First-principles data

a free-standing (011) film of 8 cation layers cut from polar orthorhombic (Pca21) HfO2, polar axis c, 1×2 cell, with 1 × (OH⁻ added on the positive face and H⁺ added on the negative face) per 74 Å² cell by one-shot HSE06 on r2SCAN+rVV10 orbitals and geometries (remark: not checked against measurements; the bare film is only metastable; sensitive to the arrangement of H) -> shift in bulk-based ionization potential from the bare-slab value (averaged over both surfaces) 0.48 eV